First-principles data

Formula, Symmetry, Functional, ΔEf [eV atom⁻¹]
SnCd₂Sr₃Ge, #44, PET-OMat-S (machine-learned potential), -0.5